Calculated properties

Co2NbSe2 (Pnma) / r2SCAN+rVV10 / magnetization M 0.00 μB/atom
LiNb7O12 (P21/c) / DFT (r2SCAN) / magnetization M 0.00 μB/atom
CuSi23O48 (C2) / r2SCAN0 (remark: the magnetic order is undecided) / magnetization M 0.04 μB/atom
SrZrO3 (R3m) / r2SCAN+rVV10 / magnetization M 0.00 μB/atom
LaIn3S6 (P21/m) / hybrid DFT (HSE06) / magnetization M 0.00 μB/atom
Mg4ReIn8Sn3As16 (I-4m2) / r2SCAN+rVV10 / magnetization M 0.00 μB/atom
CsHg3 (P63/mmc) / r2SCAN+rVV10 / magnetization M 0.00 μB/atom
NaSbClF3 (Pbca) / DFT (r2SCAN) / magnetization M 0.00 μB/atom
Y6GaSe4S (C2/m) / r2SCAN+rVV10 / magnetization M 0.00 μB/atom
CoRu3In (Cm) / DFT (r2SCAN) / magnetization M 0.00 μB/atom
NaCl-type ThN / DFT (PBEsol) / magnetization M 0.00 μB/atom
TiSi2O6 (C2) / DFT (r2SCAN) / magnetization M 0.00 μB/atom
MgAl2Se4 (R-3m) / rev-vdW-DF2 / magnetization M 0.00 μB/atom
Sc2Mg3Tl3 (P4/mmm) / DFT (r2SCAN) (remark: the magnetic order is undecided) / magnetization M 0.13 μB/atom
Bi3ScO6 (R-3) / HSEsol / magnetization M 0.00 μB/atom
La3AlSe6 (Cmc21) / hybrid DFT (HSE06) / magnetization M 0.00 μB/atom
Sr3MgGeN4 (Pnna) / DFT (r2SCAN) / magnetization M 0.00 μB/atom
Y3Cu3Sb4 (I-43d) / r2SCAN+rVV10 / magnetization M 0.00 μB/atom
GeAs4Se4 (P-3m1) / r2SCAN+rVV10 / magnetization M 0.00 μB/atom
CaAl2O4 (P21) / r2SCAN+rVV10 / magnetization M 0.00 μB/atom
Rb2HgO2 (I4/mmm) / DFT (r2SCAN) / magnetization M 0.00 μB/atom
Hf4TiC5 (I4/m) / DFT (r2SCAN) / magnetization M 0.00 μB/atom
Ba3Ti3O8 (C2/m) / hybrid DFT (HSE06) / magnetization M 0.00 μB/atom
ZnIn2SnP4 (I-4) / DFT (r2SCAN) / magnetization M 0.00 μB/atom